First-principles data

crystal, symmetry, system, functional, remark, energy of formation [eV per atom]
Ni3Cu3Sn2, Pmm2, -, optB88-vdW, -, 0.00
rhombohedral Ga3Al4P7, R3m, R3m atomic arrangement with 29% mixed pairs, r²SCAN, -, -0.65
rhombohedral Hg4ZnSe5, R3m, -, PET-MAD-S 1.6 (machine-learned potential), -, -0.36
tetragonal Fe3Cu5, P4mm, -, PBE, doubtful: it includes the strain energy of another functional's geometry, 0.12
tetragonal SnSrTi2O6, P4mm, -, r²SCAN, doubtful: it includes the strain energy of another functional's geometry, -2.89
orthorhombic Cs2Pb2I3Br3, Pmm2, -, PBEsol, -, -1.28
NiAs-type scandium monotelluride, P6_3/mmc, initial structure: NiAs type, PET-OMAD-S (machine-learned potential), -, -1.24
trigonal lithium hexafluoromanganate(IV) (Li2MnF6), P-31m, -, PBE, doubtful: it includes the strain energy of another functional's geometry, -2.61
Ba3Cd2As4, C2/m, -, PBE, -, -0.84
Ge2Au2Te5, P3m1, P3m1 order with 14% unlike pairs, r²SCAN, doubtful: it includes the strain energy of another functional's geometry, -0.03
monoclinic Zr2Ti2Pt3Si5, C2, -, SCAN, doubtful: it includes the strain energy of another functional's geometry, -0.64
Sr3Rh2O7, I4/mmm, -, PBEsol, -, -1.92